{"compound": "Pt5Nb4Ge5", "space_group": "C2, No. 5", "method": "r2SCAN", "computed largest gap near EF [eV]": 0.985, "computed electronic gap between occupied and empty levels [eV]": 0.985}